Calculated properties

DFT-r2SCAN gives intermetallic MnRh4Zn3 (space group Pmmm, #47) an average net Bader charge per Mn atom of 0.86 e, an average net Bader charge per Rh atom of -0.55 e and an average net Bader charge per Zn atom of 0.45 e.

DFT-r2SCAN gives La2TaIr4Ge3 (lanthanum tantalum iridium germanide) (space group P-4m2, #115) an average net Bader charge per La atom of 1.59 e, an average net Bader charge per Ta atom of 1.29 e, an average net Bader charge per Ir atom of -1.24 e and an average net Bader charge per Ge atom of 0.16 e.

DFT-r2SCAN gives intermetallic Li7Ba2 (space group R-3m, #166) an average net Bader charge per Li atom of 0.82 e and an average net Bader charge per Ba atom of 0.69 e.

DFT-r2SCAN predicts that Ti8FeCo2 (space group C2/m) has an average net Bader charge per Ti atom of 0.88 e, an average net Bader charge per Fe atom of -2.54 e and an average net Bader charge per Co atom of -2.24 e.

DFT-r2SCAN gives intermetallic Y9Mg5Rh4 (space group P4/mmm, #123) an average net Bader charge per Y atom of 1.33 e, an average net Bader charge per Mg atom of -0.30 e and an average net Bader charge per Rh atom of -2.61 e.

DFT-r2SCAN gives Au1 Bi1 O1 Se1 (space group P21, #4) an average net Bader charge per Bi atom of 1.73 e, an average net Bader charge per Au atom of -0.02 e, an average net Bader charge per O atom of -1.23 e and an average net Bader charge per Se atom of -0.48 e.

r²SCAN+rVV10 predicts that K4CeY3S8 (potassium cerium yttrium sulfide) (space group R-3m, #166) has an average net Bader charge per K atom of 0.80 e, an average net Bader charge per Ce atom of 1.87 e, an average net Bader charge per Y atom of 2.04 e and an average net Bader charge per S atom of -1.40 e.

r²SCAN+U predicts that Cl2 O11 Pu2 Te4 (space group P-1, #2) has an average net Bader charge per Pu atom of 2.64 e, an average net Bader charge per Te atom of 2.40 e, an average net Bader charge per Cl atom of -0.70 e and an average net Bader charge per O atom of -1.22 e.

DFT-r2SCAN predicts that intermetallic CaAuGaAl2 (space group I4mm, #107) has an average net Bader charge per Ca atom of 1.42 e, an average net Bader charge per Au atom of -2.54 e, an average net Bader charge per Ga atom of -1.67 e and an average net Bader charge per Al atom of 1.39 e.

DFT-r2SCAN gives Cd2 H2 O6 S1 (space group P21/c, #14) an average net Bader charge per Cd atom of 1.41 e, an average net Bader charge per H atom of 0.61 e, an average net Bader charge per S atom of 4.07 e and an average net Bader charge per O atom of -1.35 e.

DFT-r2SCAN gives CrIrP (chromium iridium phosphide) (space group Pnma, #62) an average net Bader charge per Cr atom of 1.02 e, an average net Bader charge per Ir atom of -0.66 e and an average net Bader charge per P atom of -0.36 e.

r²SCAN+U gives Na4TlCu3F12 (space group Im-3) an average net Bader charge per Na atom of 0.90 e, an average net Bader charge per Tl atom of 0.88 e, an average net Bader charge per Cu atom of 1.44 e and an average net Bader charge per F atom of -0.73 e.

DFT-r2SCAN predicts that intermetallic Ca2Ag3Sn4 (space group Fmmm, #69) has an average net Bader charge per Ca atom of 1.38 e, an average net Bader charge per Ag atom of -0.50 e and an average net Bader charge per Sn atom of -0.31 e.

DFT-r2SCAN gives intermetallic V5W2Ir (space group I4/mmm, #139) an average net Bader charge per V atom of 0.72 e, an average net Bader charge per W atom of -0.77 e and an average net Bader charge per Ir atom of -2.06 e.

r²SCAN+rVV10 predicts that La1 Sb1 Te1 (space group P4/nmm, #129) has an average net Bader charge per La atom of 1.63 e, an average net Bader charge per Sb atom of -0.52 e and an average net Bader charge per Te atom of -1.12 e.

DFT-r2SCAN predicts that MgCu2Al (space group P63/mmc) has an average net Bader charge per Mg atom of 1.59 e, an average net Bader charge per Cu atom of -1.42 e and an average net Bader charge per Al atom of 1.24 e.

DFT-r2SCAN predicts that ordered Au3Ga0.5Al1.5 (space group P21/m, #11) has an average net Bader charge per Au atom of -1.08 e, an average net Bader charge per Ga atom of 0.68 e and an average net Bader charge per Al atom of 1.93 e.

DFT-r2SCAN predicts that Ca3 Hf1 O9 Si2 (space group P21/c, #14) has an average net Bader charge per Ca atom of 1.63 e, an average net Bader charge per Hf atom of 2.72 e, an average net Bader charge per Si atom of 3.31 e and an average net Bader charge per O atom of -1.58 e.

DFT-r2SCAN predicts that La2Au3ZnGa4 (space group P-4m2) has an average net Bader charge per La atom of 1.62 e, an average net Bader charge per Au atom of -1.27 e, an average net Bader charge per Zn atom of -0.09 e and an average net Bader charge per Ga atom of 0.16 e.

DFT-r2SCAN gives intermetallic Nb4Co5Bi5 (space group I-4, #82) an average net Bader charge per Nb atom of 1.10 e, an average net Bader charge per Co atom of -0.68 e and an average net Bader charge per Bi atom of -0.21 e.

DFT-r2SCAN predicts that Sc2Rh3In (space group P4/mmm) has an average net Bader charge per Sc atom of 1.58 e, an average net Bader charge per Rh atom of -1.24 e and an average net Bader charge per In atom of 0.57 e.

DFT-r2SCAN predicts that intermetallic Y8In2Ga (space group C2/m, #12) has an average net Bader charge per Y atom of 1.01 e, an average net Bader charge per In atom of -2.54 e and an average net Bader charge per Ga atom of -2.78 e.

DFT-r2SCAN gives Y4HfN5 (space group I4) an average net Bader charge per Y atom of 1.90 e, an average net Bader charge per Hf atom of 2.26 e and an average net Bader charge per N atom of -1.97 e.

DFT-r2SCAN gives Ru4Rh7Pt (space group P-1) an average net Bader charge per Ru atom of 0.18 e, an average net Bader charge per Rh atom of -0.05 e and an average net Bader charge per Pt atom of -0.38 e.